{"compound": "Ti4RhC2Se", "space_group": "P-6m2, No. 187", "method": "r2SCAN meta-GGA", "bulk elastic modulus [GPa]": 188}
{"compound": "Zr2SbP", "space_group": "P63/mmc", "method": "r2SCAN meta-GGA", "bulk elastic modulus [GPa]": 121}
{"compound": "Ta3Pd2Pt2", "space_group": "Cmmm, No. 65", "method": "r2SCAN meta-GGA", "450 nm reflectance [%]": 53, "550 nm reflectance [%]": 58, "633 nm reflectance [%]": 61, "650 nm reflectance [%]": 62}
{"compound": "Rh7Ir2", "space_group": "P-31m, No. 162", "method": "r2SCAN meta-GGA", "Rh 4d orbital occupancy per atom": 8.1, "DOS-weighted average of E − EF over occupied Rh 4d states [eV]": -3.20, "Ir 5d orbital occupancy per atom": 7.8, "DOS-weighted average of E − EF over occupied Ir 5d states [eV]": -3.83}
{"compound": "WCo7", "space_group": "P-6m2", "method": "r2SCAN meta-GGA", "density of states at the Fermi level [per eV per atom]": 0.96}
{"compound": "Ba2Al3Si", "space_group": "Pmm2", "method": "r2SCAN meta-GGA", "silicon electric field gradient (Vzz) [×10²¹ V/m²]": 0.64, "Si-site field-gradient asymmetry parameter": 0.83}
{"compound": "Nb2AuC", "space_group": "P63/mmc", "method": "r2SCAN meta-GGA", "single-crystal elastic constant C11 [GPa]": 317, "single-crystal elastic constant C12 [GPa]": 123, "single-crystal elastic constant C13 [GPa]": 159, "single-crystal elastic constant C33 [GPa]": 321, "single-crystal elastic constant C44 [GPa]": 66.1}
{"compound": "SrMg5In7", "space_group": "Imm2, No. 44", "method": "r2SCAN meta-GGA", "Mg–In nearest-neighbor distance [angstrom]": 2.97, "NN In–In separation [angstrom]": 3.01, "NN Mg–Mg separation [angstrom]": 3.06, "Sr–In nearest-neighbor distance [angstrom]": 3.46}
{"compound": "Tl2RuCl6", "space_group": "I4/mmm", "system": "99Ru Mössbauer spectrum", "method": "r2SCAN+rVV10", "Ru Mössbauer isomer shift with respect to ruthenium metal [mm/s]": -0.37, "Ru Mössbauer quadrupole coupling constant e²qQ [mm/s]": 1.48, "ruthenium electric field gradient (Vzz) [×10²¹ V/m²]": 19.2, "Ru-site field-gradient asymmetry parameter": 0.00}
{"compound": "BaNiZrS3", "space_group": "Cmcm", "method": "r2SCAN meta-GGA", "DOS-weighted average of E − EF over occupied S 3p states [eV]": -4.58}
{"compound": "TlGaSb2O8", "space_group": "Cmmm, No. 65", "method": "r2SCAN meta-GGA", "effective mass of electrons along the crystallographic c axis [m_e]": 0.18, "electron effective mass along a [m_e]": 0.20, "effective electron mass in the b direction [m_e]": 0.26}
{"compound": "TlCuMnCl5", "space_group": "C2/c", "method": "r2SCAN+U+rVV10", "Cu–Cl nearest-neighbor distance [angstrom]": 2.26, "Mn–Cl nearest-neighbor distance [angstrom]": 2.43, "Tl–Cl nearest-neighbor distance [angstrom]": 3.14}
{"compound": "CaMg6Cu6", "space_group": "Immm", "method": "r2SCAN meta-GGA", "volume per atom [Å³ per atom]": 17}
{"compound": "ErPt4In", "space_group": "F-43m", "method": "r2SCAN meta-GGA", "NN Pt–Pt separation [angstrom]": 2.67, "Pt–In nearest-neighbor distance [angstrom]": 3.13, "Er–Pt nearest-neighbor distance [angstrom]": 3.14}
{"compound": "Rb2NaInCl6", "space_group": "Fm-3m", "method": "r2SCAN+rVV10", "In–Cl nearest-neighbor distance [angstrom]": 2.50, "Na–Cl nearest-neighbor distance [angstrom]": 2.67, "Rb–Cl nearest-neighbor distance [angstrom]": 3.66}
{"compound": "TiFe3Ni12", "space_group": "P4/mmm, No. 123", "method": "r2SCAN meta-GGA", "resistivity–mean free path product along the worst axis [×10⁻¹⁶ Ω m²]": 26.1, "current spin polarisation P [%]": 46}
{"compound": "Sr2Rh4CuSn3", "space_group": "P-4m2, No. 115", "method": "r2SCAN meta-GGA", "L*": 78, "CIE a*": 1, "b* value": 3, "metric chroma C*ab": 3}
{"compound": "LaPtZn3", "space_group": "Cmcm", "method": "r2SCAN meta-GGA", "mean atoms-in-molecules (AIM) basin volume for La [Å³]": 22.2, "mean atoms-in-molecules (AIM) basin volume for Pt [Å³]": 25.9, "mean atoms-in-molecules (AIM) basin volume for Zn [Å³]": 16.4}
{"compound": "Y5Au4Al", "space_group": "P4/mmm, No. 123", "method": "r2SCAN meta-GGA", "ΔEf [eV per atom]": -0.8}
{"compound": "CsLaCu2P2", "space_group": "P-3m1", "method": "HSE06 hybrid DFT", "calculated Eg [eV]": 0.0}
{"compound": "MgAg6Al6", "space_group": "P6/mmm, No. 191", "method": "r2SCAN meta-GGA", "volume per atom [Å³ per atom]": 17}
{"compound": "TlLaSeS", "space_group": "R3m", "method": "HSE06 hybrid DFT", "calculated Eg [eV]": 2.4}
{"compound": "La6Ga2Bi", "space_group": "Immm, No. 71", "method": "r2SCAN meta-GGA", "net magnetic moment μ [μB per atom]": 0.3}
{"compound": "CaPt2Si4", "space_group": "Pnma, No. 62", "method": "r2SCAN meta-GGA", "real part ε1 of the complex permittivity for 633 nm light": 12, "ε″(633 nm)": 20}